First-principles data

| crystal | case | theory | remark | O 1s BE shift (initial state only) vs. mean O BE of the defect-free film [eV] | initial-state O 1s core-level binding energy shift relative to the same atom in the defect-free structure [eV] |
|---|---|---|---|---|---|
| am-InGaZnO4 | O atom (bonded to 1 In, 1 Ga and 3 Zn; 3.32 Å from the defect) at an O vacancy (charge +2; the missing O was bonded to 1 Ga and 3 Zn; nearest metals Zn at 2.1 Å, Zn at 2.6 Å, Zn at 2.7 Å, Ga at 2.9 Å and In at 3.5 Å) | r²SCAN | not checked against measurements; a learned potential made the glass; without the cell's charged background, about 0.2 eV higher per unit of positive charge; with the core hole its sign may differ | 0.42 | 0.20 |